Crystal, Symmetry, Case, Method, Remark, Result
V_O with added S near the a-Al2O3/a-InGaZnO4 interface, -, 0.2 Å into the amorphous InGaZnO4 from interface 1, hybrid DFT (HSE06), one site in one model; shallow levels aren't counted; includes a wider rearrangement of the stack, stable charge with the Fermi level at the VBM of amorphous InGaZnO4 4 e; stable charge with the Fermi level at the CBM of amorphous InGaZnO4 0.00 e
HF-facilitated reaction of water with Si(OH)3-SiH3 (a silicon cluster model) that breaks the Si–Si bond in aqueous solution, -, "3 further explicit waters, etchant at 1 mol/L, an alternative to the lowest path found, associative path", r2SCAN-D4/SMD//B3LYP-D4, this method missed its lab check; a structure keeps a stray imaginary mode, Gibbs energy barrier at 25 °C (largest rise from the reactants or any minimum reached first) 101.8 kJ/mol
NH2 adsorbed on bare In0.5Ga0.5As(110), -, "coverage 0.69 per nm², intact", rev-vdW-DF2//r2SCAN+rVV10, the same calculation in r2SCAN+rVV10 missed its lab check; the alloy is an ordered stand-in, adsorption energy (negative if bound) -1.87 eV
the reaction Ti(CH3CH(CH3)O)2* → Ti(CH3CH(CH3)O)* + CH3CH(CH3)O* on Al-terminated Al3Ti(110), -, -, optB88-vdW//rev-vdW-DF2, this method puts whole depositions too far uphill, reaction energy (each species adsorbed separately) 0.80 eV
gas-phase reaction SeMe(iBu) → SeMe + iBu, -, -, PBE0-D3(BJ), -, bond dissociation enthalpy at 298 K 254.0 kJ/mol; reaction entropy at 298 K and 1 bar 175 J/(mol K)
GaF3(01-12) at its fivefold site, -, "reaction Ga* + F* + HI(g) → GaI* + HF(g) at a top Ga atom (originally bonded to 5 F), 2.01 nm² cell", HSE06-D3(BJ)//r2SCAN+rVV10, not checked against measurements; a state may be metastable, reaction energy of the ligand's uptake -0.49 eV
unsupported (001) nanosheet comprising 6 cationic layers of m-ZrO2 (P21/c), -, with 2 HF taken up on each face per 27 Å² cell, HSE06 on r2SCAN+rVV10 geometries, not checked against measurements, "surface energy (mean of both faces, relative to the crystal and free HF at 0 K) -0.66 J/m2; energy relative to the bulk monoclinic (P21/c) phase and free HF at 0 K -182.8 meV per cation; energy change from the bare film (per HF taken up, negative if favorable) -1.785 eV"
mono-H-terminated Si(100)-(2×1) (one H bonded to each dimer atom) following adsorption of 1.7 HF per nm², -, 1.18 nm² cell, r2SCAN+rVV10, "a rebuilt layer, which a real surface needn't reach; this method missed its lab check on level shifts", shift of the vacuum level from the unmodified surface (against the potential deep in the slab) 0.22 eV
(3 NH2 + 1 NH3) per 4 top Al atoms on AlN(0001), -, "reaction N-H* + HfCpCl3 → N-Hf(C5H5)Cl2* + HCl (HfCpCl3 = trichloro(cyclopentadienyl)hafnium), 1.00 nm² cell, gas at 10 Pa", transition-state theory on rev-vdW-DF2//r2SCAN+rVV10, this method missed its lab check on sticking probabilities; the adsorbed by-product has given its proton to another atom; the polar slab has an unscreened field, "log10 of the net rate per site in s⁻¹, ignoring competing reactions (150 °C) -10.8; log10 of the net rate per site in s⁻¹, ignoring competing reactions (250 °C) -9.3; log10 of the net rate per site in s⁻¹, ignoring competing reactions (350 °C) -8.3; log10 of the net rate per site in s⁻¹, ignoring competing reactions (450 °C) -7.6"
gaseous RhH(CO), -, name: carbonylhydridorhodium, binary-encounter-Bethe (BEB) theory on Hartree-Fock orbitals with an ωB97M-V threshold, not checked against measurements; Hartree-Fock's electronic state may differ from DFT's, peak total electron-impact ionization cross section 9.18 Å²; electron energy at the peak of the ionization cross section 82 eV
alpha-quartz SiO2, P3221, "Mg on Si's site next to P on Si's site, charge 0, spin 1/2, about C1 symmetry, nucleus: O with 1 Si at 1.58 Å and 1 Mg at 1.86 Å, 2.81 Å from the atom with the most spin", PBEsol on HSE06 geometries, "HSE06, which gave the structure, may spread the hole too far", isotropic ¹⁷O hyperfine coupling a -12.6 MHz; axial ¹⁷O hyperfine coupling b (A∥ = a + 2b) -31.6 MHz; quadrupole coupling eQVzz/h of ¹⁷O 3.15 MHz; net spin on the atom (in its Voronoi cell) 0.214 electrons
titanium monocarbide (TiC), Fm-3m, "randomly placed Cl atoms on C sites, 12.0 per 100 lattice sites, or 24% of the C sites", r2SCAN on PBEsol geometries, -, density of states at the Fermi level 0.37 states/(eV atom)
gas-phase reaction CH3NNH → CH3 + NHN, -, -, a collision-limit estimate on PBE0-D3(BJ) with Lindemann falloff, not checked against measurements, "log10 of an upper bound on the rate constant in s⁻¹ (300 °C, in 100 Pa of N2) -5.2"
bare NiAl(110), -, "F atom (bonded to W; F-W 1.85 Å) of intact adsorbed WF6, coverage 1.08 per nm²", PBEsol ΔSCF on r2SCAN+rVV10 geometries, "its lab check passed, but had no case like this; partly dissociated, with a bond stretched by over 18%; may be in another magnetic state; at best metastable, as a reacted form is lower", "core-level F 1s binding energy (from the Fermi level, calibrated to one measured line) 684.58 eV"
CH3CH(CH2)CH3 adsorbed on Al/Sc-terminated Al3Sc(111), -, 1.16 nm² cell, r2SCAN+rVV10//rev-vdW-DF2, "not checked against measurements; the surface itself rearranges; a forced packing, past saturation", "mean formation energy per adsorbate (6.0 per nm², against CH4(g) and H2(g)) 3.27 eV"
bilayer of a-HfO2 on top of a-InGaZn4O7, -, Zn atom (bonded to 4 O at 1.94 to 2.05 Å; 5.9 Å into the amorphous InGaZn4O7 from the interface) in a stack, PBEsol ΔSCF on HSE06 geometries, atoms' shifts narrowly missed their lab check; one small model of the interface, core-level Zn 2p binding-energy shift (relative to the mean line inside the amorphous InGaZn4O7) 0.02 eV; initial-state part of the Zn 2p shift (relative to the mean line inside the amorphous InGaZn4O7) 0.11 eV; final-state (screening) part of the Zn 2p shift (relative to the mean line inside the amorphous InGaZn4O7) -0.09 eV
aqueous cleavage of the Hf-O bond of Hf(OH)3-OAl(OH)2(H2O) (a cluster model of doped or mixed HfO2) by HF, -, "3 further explicit waters, etchant at 1 mol/L, a path on which the metal first binds the new group", B3LYP-D4/C-PCM, "this method missed its lab check; the metal has fewer neighbors than in many solids, so may react far more easily than its film; the metal may hold too few waters; ωB97M-V's barriers on metals are below measured ones; forms with a further bridge, which can be much lower, were left out", Gibbs energy rise at 25 °C (between the two points that set ωB97M-V's barrier) 54.4 kJ/mol
F⁻-induced Si–N bond scission in Si(NHSiH3)2(NH2)-NH2 (a cluster representing silicon nitride) in water, -, "3 further explicit waters, etchant at 1 mol/L, associative path", PBE0-D3(BJ)/SMD//B3LYP-D4, this method missed its lab check; the change with temperature is unreliable; ωB97M-V's Si-N barriers are far below those from measured etch rates, "log10 of the Eyring rate per bond in s⁻¹ (80 °C, 1 mol/L of etchant) 2.2"
gaseous Se(iPr)2, -, name: diisopropylselenium, PBE0-D3(BJ)//ωB97X-D3(BJ), -, vertical ionization energy 7.82 eV
wurtzite GaN containing 8.33 at.% indium relative to total cations, -, "(0001) film at -1% biaxial strain, one quasi-random Ga44In4N48 cell, single domain", DFT (r2SCAN), the same calculation in r2SCAN+rVV10 missed its lab check, "piezoelectric constant d33,f of a clamped film (along its normal) 1.68 pm/V"
gaseous Al(iBu)2, -, name: diisobutylaluminium, B2GP-PLYP-D3(BJ)//ωB97X-D3(BJ), -, adiabatic ionization energy 5.60 eV
"loss of one H atom from adsorbed NH3 to the Ir(111) surface, leaving NH2* and H*, at a fluorine precoverage of 13.6 atoms per nm²", -, 1.03 nm² cell, harmonic transition-state theory on optB88-vdW//rev-vdW-DF2, the same calculation in rev-vdW-DF2 missed its lab check on clean surfaces' barriers; any barrier to entering the layer is left out, "log10 of the reaction probability per collision from the gas (300 °C, if the layer doesn't block it) 0.0"
gaseous SiI(OMe)3, -, name: iodotrimethoxysilane, r2SCAN-D4//ωB97X-D3(BJ), not checked against measurements, vertical ionization energy 9.12 eV; adiabatic ionization energy 8.80 eV
an isolated pair of neutral Ar and Ta atoms, -, lowest electronic state found, scalar-relativistic r2SCAN, -, highest occupied orbital energy (1.3 Å apart) -3.50 eV; highest occupied orbital energy (1.4 Å apart) -3.46 eV; highest occupied orbital energy (1.5 Å apart) -3.50 eV; highest occupied orbital energy (1.6 Å apart) -3.49 eV; highest occupied orbital energy (1.8 Å apart) -3.70 eV; highest occupied orbital energy (2 Å apart) -3.92 eV